First-principles data

RPBE on rescaled r2SCAN geometries run on Ta in Im3̄m, #229, freestanding (100) thin film (t = 0.5 nm), 3 atomic layers, 300 K, current along [011] (remark: not checked against measurements) finished: ballistic conductance per width (Fermi level shifted by -0.2 eV) = 8.16 G₀/nm, ballistic conductance per width (Fermi level shifted by -0.1 eV) = 7.73 G₀/nm, ballistic conductance per width (Fermi level shifted by +0.1 eV) = 5.72 G₀/nm, ballistic conductance per width (Fermi level shifted by +0.2 eV) = 4.29 G₀/nm
harmonic transition-state theory on optB88-vdW//rev-vdW-DF2 run on surface reaction Rh(CH₂CHCHCH₂)* + O* ⟶ Rh(CH₂CHCCH₂)* + OH* on the Rh(211) slab (remark: the same calculation in rev-vdW-DF2 missed its lab check on barriers) finished: log10 of the forward rate constant in s⁻¹ (200 °C, per site at unit coverages) = -3.8, log10 of the forward rate constant in s⁻¹ (300 °C, per site at unit coverages) = -0.9, log10 of the forward rate constant in s⁻¹ (400 °C, per site at unit coverages) = 1.1, log10 of the backward rate constant in s⁻¹ (300 °C, per site at unit coverages) = -0.4
ωB97X-D3(BJ) run on pre-reactive complex for the oxidative addition reaction RhCl₃ + NH₃ → RhH(NH₂)Cl₃ in the gas phase, singlet finished: N-H distance (bond that the reaction breaks) = 1.02 Å, N-H Mayer bond order (bond that the reaction breaks) = 0.94, Rh-N distance (bond that the reaction forms) = 1.96 Å, Rh-N Mayer bond order (bond that the reaction forms) = 0.80, Rh-H distance (bond that the reaction forms) = 2.46 Å, Rh-H Mayer bond order (bond that the reaction forms) = 0.03
LAK on r2SCAN geometries run on amorphous Ga2O3, O atom (bonded to 3 Ga; 2.56 Å from the defect) at interstitial H (charge +1; as a hydroxyl; nearest metals Ga at 2.2 Å, Ga at 2.3 Å, Ga at 2.6 Å, Ga at 2.9 Å and Ga at 2.9 Å) (remark: such values missed their lab check; a learned potential made the glass; includes a lasting rearrangement of the glass) finished: quadrupole coupling C_Q of ¹⁷O = 4.79 MHz